- H–Si(NH)–O–Si–F dimer under a strain of +0.5%: PBE steric and strain contribution to the energy 0.81 eV per dimer, ionization energy (IE) 5.16 eV
- H₂N-Si-CH₂-Si(O)(O)-NH₂ dimer structure at ε = −1%: PBE steric and strain contribution to the energy 1.04 eV per dimer, ionization energy (IE) 3.84 eV
- HS–Si(O)–NH–Si–CN dimer on a +0.5% strained surface: PBE steric and strain contribution to the energy 1.05 eV per dimer
- Cl–Si–O–Si–Cl surface dimer under −1% strain: PBE steric and strain contribution to the energy 0.53 eV per dimer, ionization energy (IE) 5.57 eV
- NC-Si-Si-H surface dimer (ε = +1.5%): PBE steric and strain contribution to the energy 0.10 eV per dimer
- H₂N–Si–Si–NH₂ dimer with one O atom inserted into the dimer bond: PBE steric and strain contribution to the energy -0.08 eV per dimer, ionization energy (IE) 3.73 eV
- H₃CO-Si-Si-Cl surface dimer (ε = +1%): PBE steric and strain contribution to the energy 0.12 eV per dimer
- H₂N–Si(μ-CH₂)Si–H dimer unit: PBE steric and strain contribution to the energy 0.24 eV per dimer, ionization energy (IE) 3.96 eV
- HO-Si-CH₂-Si(O)-OH dimer structure at ε = −1%: PBE steric and strain contribution to the energy 0.71 eV per dimer, ionization energy (IE) 5.18 eV
- Cl–Si(O)–Si–Br dimer at a strain of −0.45%: PBE steric and strain contribution to the energy 1.06 eV per dimer, ionization energy (IE) 5.56 eV
- F–Si(O)–O–Si–NH2 dimers at +2% strain: PBE steric and strain contribution to the energy 0.14 eV per dimer, ionization energy (IE) 5.18 eV
- H–Si(O)–O–Si–CN dimers at +1% strain: PBE steric and strain contribution to the energy 0.89 eV per dimer, ionization energy (IE) 6.64 eV